First-principles data

According to PET-OMAD-S+D3(BJ) (machine-learned potential), CsK3Se2S4 (space group Cm) has an incompressibility of 24 GPa.
Experiment gives SiO2 (P41212) a = 4.97, c = 6.93 Å (low cristobalite). At the DFT (LDA) level, alpha-cristobalite SiO2 shows an a of 4.956 angstrom and a c-axis lattice parameter of 6.887 angstrom.
At the PET-OMat-S (machine-learned potential) level, the point defect H_i[0] in tetragonal Zn2TiO4 (28-site supercell, all Δμ = 0 relative to the elemental phases) shows a formation energy E_f of 0.79 eV.
At the HSE06@PBE level, a sheet of NbSeSBr2 (space group C2/m) (2 layers) shows an electron affinity χ of 3.86 eV.